Calculated properties

When Br6CsVY (P312, No. 149) is calculated with r²SCAN+U+rVV10, the average volume per atom is 38.1 Å³/atom.